{"compound": "Ta6Mn7", "space_group": "R-3m", "method": "r2SCAN meta-GGA", "computed band gap [eV]": 0.0}
{"compound": "La3Pt2Ga3", "space_group": "P-62m", "method": "r2SCAN meta-GGA", "width of hyperbolic range [eV]": 0.00, "mean interband ε2 from 800 to 2500 nm": 48}
{"compound": "BiCoSbO6", "space_group": "P42nm", "method": "r²SCAN+U", "formation energy [eV per atom]": -1.4}
{"compound": "CuAu-ordered Ga2SbAs", "method": "r²SCAN+rVV10 shifted to the HSE06 gap", "refractive index at long wavelengths": 3.59, "electronic permittivity": 12.9, "refractive index at 589 nm": 4.40, "birefringence at long wavelengths": 0.033, "birefringence at 589 nm": 0.037, "onset of direct absorption at 1 per μm [eV]": 0.77}
{"compound": "FeRh5Pt4", "space_group": "P4/mmm", "method": "r2SCAN meta-GGA", "log moment slope with log volume": 1.50, "hydrostatic bulk modulus [GPa]": 261}
{"compound": "C18H12MnN2O4", "space_group": "P-1", "method": "r²SCAN+rVV10", "electrons per atom (filled shells, C 2p)": 2.5, "band centre from the valence band top (filled shells, C 2p) [eV]": -6.08, "electrons per atom (filled shells, O 2p)": 4.7, "band centre from the valence band top (filled shells, O 2p) [eV]": -4.63}
{"compound": "FeAsP", "space_group": "P2/m", "method": "r2SCAN meta-GGA", "nearest neighbours (Fe–P) [Å]": 2.29, "nearest neighbours (Fe–As) [Å]": 2.31}
{"compound": "C8H8CuN4NaO2Se4", "space_group": "P21/c", "method": "r²SCAN+rVV10", "electrons per atom (filled shells, Cu 3d)": 9.5, "band centre from the valence band top (filled shells, Cu 3d) [eV]": -3.67, "electrons per atom (filled shells, C 2p)": 2.4, "band centre from the valence band top (filled shells, C 2p) [eV]": -6.08, "electrons per atom (filled shells, O 2p)": 5.0, "band centre from the valence band top (filled shells, O 2p) [eV]": -5.49}
{"compound": "Au5Ge2Te7", "space_group": "C2", "method": "r²SCAN+rVV10", "states at the Fermi level [per eV per atom]": 0.27}
{"compound": "Ag25Bi3O18", "space_group": "P-3", "method": "r2SCAN meta-GGA", "mean Bader basin volume (Ag) [Å³]": 18.7, "mean Bader basin volume (Bi) [Å³]": 15.8, "mean Bader basin volume (O) [Å³]": 11.9}
{"compound": "BaAg2GeTe3S", "space_group": "P1", "method": "r²SCAN+rVV10", "elastic constant (C44) [GPa]": 15.4, "elastic constant (C55) [GPa]": 15.2, "elastic constant (C66) [GPa]": 18.6, "elastic constant (C14) [GPa]": -2.4, "elastic constant (C15) [GPa]": 6.8, "elastic constant (C16) [GPa]": 0.6}
{"compound": "Bi3InS6", "space_group": "Cmc21", "method": "r²SCAN+rVV10", "shear modulus [GPa]": 18.8, "Young's modulus [GPa]": 50.8, "Poisson ratio": 0.35, "density [g/cm³]": 6.16, "hydrostatic bulk modulus [GPa]": 55.6, "universal anisotropy index": 0.64}